DFT results

## HF/trifluoroacetic acid at 280 °C and 3000 Pa
PySCF (B3LYP, small basis) results
remark: the pressure is the additive's, beside 1,000 Pa of HF
helper's saddle energy on nitride: -0.44 eV
helper's share of the nitride's rate: 0.39
helper's saddle energy on oxide: 0.11 eV
log10 of the nitride's etch rate in nm/min: -1.65
log10 of the selectivity for nitride: 1.84

## HF + O=C(O)C(F)Cl (230 °C, 5000 Pa)
B3LYP-D3(BJ) results
remark: the pressure is the additive's, beside 1,000 Pa of HF
helper's saddle energy on nitride: -0.42 eV
helper's saddle energy on oxide: 0.21 eV